{"compound": "α-cristobalite SiO2(101) with 4.9 single Si-OH groups per nm²", "system": "reaction O-SiMe3* + OH → O-SiMe2(OH)* + Me (ligand's substitution by a radical; following O-H* + SiMe3(NMe2) → O-SiMe3* + HNMe2; the grafted Si is bonded to one O of the surface), 1.63 nm² cell", "method": "ωB97M-V//r2SCAN+rVV10 with a CCSD(T) cluster correction", "remark": "not checked against measurements; a barrierless path may exist; other bonds change too", "activation barrier relative to an intermediate [eV]": 1.51, "apparent activation energy (TS relative to the separated reactants) [eV]": 0.22, "reverse reaction barrier measured from an intermediate [eV]": 2.22}